Ta substituting for Cu at the Σ5 (310)[001] symmetric tilt grain boundary in θ-CuAl2, segregant areal density 1.1 nm^-2
functional: DFT-PBEsol
remark: not checked against measurements; may include another fault beside the boundary; a lower, rearranged form isn't counted
minimum E_seg with respect to an equivalent bulk CuAl2 site (negative if bound): -0.39 eV